Q: What does r²SCAN+rVV10 give for the reaction O-H* + HfCp2Me2 → O-Hf(C5H5)2Me* + CH4 (HfCp2Me2 = bis(cyclopentadienyl)dimethylhafnium) at a full inhibitor layer of bis(dimethylamino)dimethylsilane (bound by SiMe2(NMe2)2 + H* → SiC4H12N* + C2H7N; 2.1 per nm²) on amorphous SiO$_2$ with 4.1 OH/nm² (surface cell area 1.45 nm²) (remark: one patch of a glass that a learned potential made; the slab has a lower form)?
A: The net Bader charge of the reacting O atom at the TS is -1.50 e, the net Bader charge of the reacting H atom at the TS is 0.53 e, the net Bader charge of the reacting Hf atom at the TS is 2.19 e and the net Bader charge of the reacting C atom at the TS is -0.49 e.

Task: estimate the r²SCAN+rVV10 result for the reaction O-H* + Hf(NMe2)4 → O-Hf(NMe2)3* + HNMe2 (Hf(NMe2)4 = tetrakis(dimethylamido)hafnium) at a full inhibitor layer of butylphosphonic acid (bound by BuPO3H2 + OH* → PC4H10O3* + H2O; 4.5 per nm²), less one molecule per cell, on hydroxylated m-ZrO$_2$(-111) slab carrying 4.5 bridging OH per nm² (surface cell area 1.33 nm²) (remark: an unconfirmed saddle; the reference layer relaxed to a lower form).
Answer: net Bader charge of the reacting O atom at the TS -1.28 e, net Bader charge of the reacting H atom at the TS 0.57 e, net Bader charge of the reacting Hf atom at the TS 2.40 e and net Bader charge of the reacting N atom at the TS -1.24 e